Compound & Space group & System & Theory & Bulk modulus [GPa] \\
\hline
ordered AlSb0.5As0.5 & P-4m2 & superlattice, 1/1 stacking & LDA & 64 \\
Ge2NbSiC2Sn2 & P3m1 & superlattice, 1/1 stacking & PET-MAD-S 1.6 (machine-learned potential) & 92 \\
Al2YSiGe & P-3m1 & superlattice, 2/2 stacking & PET-OMat-S (machine-learned potential) & 71 \\
ordered Sn0.5Ge0.5SSe & P3m1 & superlattice, 1/1 stacking & LDA & 50 \\
Zn2GeSe2S2 & P-42m & 2 + 2 superlattice & PET-MAD-S 1.6+D3(BJ) (machine-learned potential) & 46 \\
Mn2SbAs & P-3m1 & 2 + 2 superlattice & MACE-MPA-0 (machine-learned potential) & 63 \\
BaSrCl4 & P4/mmm & 1 + 1 superlattice & PET-MAD-S 1.6 (machine-learned potential) & 35 \\
Ga3In3P2As2Sb2 & Pmn21 & superlattice, 2/2 stacking & PET-MAD-S 1.6+D3(BJ) (machine-learned potential) & 59 \\
ordered Na2Si0.5Ge0.5O3 & Cm & superlattice, 1/1 stacking & MACE-MPA-0 (machine-learned potential) & 58 \\
ordered AgAl0.5In0.5Te2 & P2221 & superlattice, 2/2 stacking & MACE-MPA-0 (machine-learned potential) & 37 \\
ordered Sc0.5In0.5N & P3m1 & superlattice, 1/1 stacking & PBEsol & 139 \\
W2VNbGe4Si4 & Pmma & superlattice, 2/2 stacking & PET-OMat-S (machine-learned potential) & 169 \\
BiCd2Ba2AsF2 & P4mm & superlattice, 1/1 stacking & PBE & 39 \\
HfSnCl8 & P2 & 1 + 1 superlattice & PET-OMAD-S+D3(BJ) (machine-learned potential) & 13 \\
ordered AlP0.5As0.25Sb0.25 & Cm & - & PET-OMAD-S (machine-learned potential) & 69 \\
PtPdGe2 & Pmc21 & - & PET-OMAD-S (machine-learned potential) & 146 \\
CoPt2Ni & Pmmm & - & EAM (force field) & 224 \\
ScGdO3 & P-3m1 & superlattice, 2/2 stacking & MACE-MPA-0 (machine-learned potential) & 149 \\
PdPtSi2 & Pmn21 & 2 + 2 superlattice & PET-MAD-S 1.6 (machine-learned potential) & 156 \\
CdHgZn2S2Se2 & P3m1 & 1 + 1 superlattice & PBEsol & 62 \\
ordered Sn0.25Ge0.75Te0.5Se0.5 & Cm & superlattice, 4/4 stacking & PET-OMat-S (machine-learned potential) & 29 \\
ordered Hf0.5Zr0.5VRe & Pmma & superlattice, 2/2 stacking & PET-OMAD-S (machine-learned potential) & 181 \\
ordered W0.5Mo0.5S2 & P-6m2 & - & r²SCAN+rVV10 & 59 \\
KGeSb & P63mc & - & PBEsol & 27 \\